First-principles data

rev-vdW-DF2 predicts that Ni(PF3)3 adsorbed on Al/Ni-terminated NiAl(110) has a nearest-neighbour Ni_ads–Al_surf distance of 2.56 Å, a shortest bond from adsorbate Ni to surface Ni of 2.67 Å, an adsorbate Ni–P bond length of 2.11 Å and a r_max(F–P), adsorbate-internal bonds of 1.59 Å.